With PBEsol, we obtain for Pd4TaV3 (space group #107) a formation energy from the elements of -0.22 eV/atom.